Computed values

r2SCAN meta-GGA predicts that an O atom (bonded to 3 Ga; 3.81 Å from the defect) at an O vacancy holding two H (charge 0; as two H on metals; the missing O was bonded to 1 In, 2 Ga and 1 Zn; nearest metals Zn at 1.9 Å, Ga at 2.0 Å, In at 2.2 Å, Ga at 3.0 Å and Ga at 3.2 Å) in amorphous In-Ga-Zn-O (In:Ga:Zn = 1:2:1) (remark: such values missed their lab check; a learned potential made the glass; includes a lasting rearrangement of the glass) has a nuclear quadrupole coupling constant C_Q of ¹⁷O of 5.20 MHz and a quadrupolar asymmetry parameter η<sub>Q</sub> of 0.22.
HSE06 on r2SCAN geometries gives an O atom (bonded to 3 In; 3.97 Å from the defect) at an O vacancy (charge +2; the missing O was bonded to 4 In and 1 Ga; nearest metals Ga at 2.2 Å, In at 2.2 Å, In at 2.4 Å, In at 2.5 Å and In at 2.6 Å) in amorphous In-Ga oxide (In:Ga = 3:1) (remark: such values missed their lab check; a learned potential made the glass; includes a lasting rearrangement of the glass) a nuclear quadrupole coupling constant C_Q of ¹⁷O of 5.91 MHz.
LAK on r2SCAN geometries predicts that an O atom (bonded to 2 In, 1 Ga and 1 Zn; 3.74 Å from the defect) at an O vacancy holding two H (charge 0; as two H on metals; the missing O was bonded to 3 In and 1 Ga; nearest metals Ga at 1.9 Å, In at 2.3 Å, In at 2.6 Å, In at 2.6 Å and Ga at 3.3 Å) in amorphous In-Ga-Zn-O (In:Ga:Zn = 2:1:2) (remark: such values missed their lab check; a learned potential made the glass) has a nuclear quadrupole coupling constant C_Q of ¹⁷O of 2.48 MHz.
LAK on r2SCAN geometries predicts that an O atom (bonded to 3 In; to 4 In without the defect; 2.15 Å from the defect) at interstitial H (charge -1; as a hydroxyl; nearest metals Zn at 2.4 Å, In at 2.6 Å, In at 2.6 Å, In at 3.0 Å and In at 3.0 Å) in amorphous In-Ga-Zn oxide (In:Ga:Zn = 4:2:3) (remark: such values missed their lab check; a learned potential made the glass; it may ionize in a larger cell; metals trap two of the electrons, and in HSE06 such forms are almost never as stable as charge +1; includes a lasting rearrangement of the glass) has a nuclear quadrupole coupling constant C_Q of ¹⁷O of 3.98 MHz.